First-principles data

rev-vdW-DF2 run on reaction NiCp(NO)* → Ni(cyclo[CCHCHCHCH])(NO)* + H* on Al/Ni-terminated NiAl(110) precovered with 2.1 CH3CH(CH2)CH3 per nm², slab cell with a surface area of 0.94 nm² (remark: this method missed its lab check on clean surfaces' barriers) finished: activation barrier from the adsorbed reactant = 1.71 eV, energy of the transition state relative to the gas-phase reactant = -0.60 eV, energy of the transition state less that on the clean surface, both relative to the gas = -0.04 eV
HSE06 on r2SCAN geometries run on MgZnO2 (Pmc21) with Mo on 12.5% of the Zn sites (2.6×10²¹ cm⁻³), ordered alloy, periodic array of neutral dopants, at the undoped r2SCAN lattice, site symmetry m, no spin-orbit coupling (remark: not checked against measurements; the host is distorted throughout the cell; another form is close in energy, and other methods may prefer it; the valence band edge is ill-defined) finished: calculated mean energy of the majority-spin Mo d level in the gap (above the valence band edge) = 1.98 eV, calculated bottom of the majority-spin Mo d level in the gap (above the valence band edge) = 1.81 eV, calculated top of the majority-spin Mo d level in the gap (above the valence band edge) = 2.34 eV, filling of the majority-spin Mo d level in the gap = 100 %, share on Mo of the majority-spin Mo d level in the gap = 68 %